MACE-MPA-0 (machine-learned potential) predicts that AgCu5O2 (space group Cm) has an elastic Debye temperature of 240.8 K. PBEsol gives Nb2TiSi6 (space group C222) a lowest optical phonon at the zone centre (negative if imaginary) of 128.8 cm⁻¹. HSE06 predicts that Al4Mn2Hf (space group I4/mmm) has a calculated band gap of 0.00 eV. PBEsol predicts that a neutral N vacancy (next to 1 Hf and 5 Zr) in Hf2Zr3N5 (space group I4/mmm) (50-atom cell, from the pure elements) has a defect formation energy of 3.40 eV. DD-RSH-CAM predicts that Cd3HgSe4 (space group Pm) has a calculated widest gap near the Fermi level of 1.416 eV and a calculated gap between filled and empty levels of 1.416 eV. rev-vdW-DF2 predicts that PtSnHfS2Se4 (space group Cm) has a volume of 23.2 Å³/atom. BEEF-vdW gives a neutral Ni vacancy (next to 1 Ge and 11 Ni) in Ni8Ge (space group I4/mmm) (27-atom cell) a density of states within about 0.4 eV of the Fermi level of 1.437 states/eV per atom, a net spin moment of the cell of 7.141 μB and a largest spin moment on one atom of 0.419 μB. HSE06 predicts that the (010) surface of HfZr2Cr2N5 (space group C2/m) (8.9 Å film) (remark: doubtful: it includes the strain energy of another functional's geometry) has a surface energy of 1.00 J/m2.